DFT results

GGA-PBEsol run on orthorhombic GeSi₂ (No. 74) finished: theoretical lowest direct bandgap = 0.836 eV
PW91 run on orthorhombic ordered W₀.₅Mo₀.₅ (010) surface (No. 65), d_slab = 18.0 Å finished: D(E) averaged from about 0.2 eV below to about 0.2 eV above E_F = 0.672 states/eV per atom
r²SCAN run on orthorhombic Fe₃Co₂Pt (No. 65) finished: net magnetization = 2.07 μB/atom
GGA-PBEsol run on monoclinic Pb₃ZrTi₂O₉ (No. 8), neutral Zr on the Pb site (ZrPb) (5-fold site), relative to the pure elements, supercell of 30 atoms finished: formation enthalpy = -2.27 eV
GGA-PBEsol run on monoclinic Co₄PdPtNi₈ (No. 10) finished: net magnetization = 0.91 μB/atom
GGA-PBE run on orthorhombic TiW₃ (No. 65) finished: theoretical energy gap = 0.00 eV
GGA-PBEsol run on InAlPAs (Pmm2), Te substituting for P, 1 in 8 finished: substitution energy E_sub = 1.12 eV
GGA-PBEsol run on Th3B2C3 (P2/m), (110) surface, 10.4 Å film finished: D(E) averaged from about 0.2 eV below to about 0.2 eV above E_F = 0.350 states/eV per atom